When KAuBr$_{2}$ (Pnma) is calculated with HSE06, the calculated least direct gap is 4.22 eV.